DFT results

## BaPdSb3 in #63
r²SCAN+rVV10 results
mean Bader charge (Ba): 1.32 e
mean Bader charge (Pd): -0.62 e
mean Bader charge (Sb): -0.23 e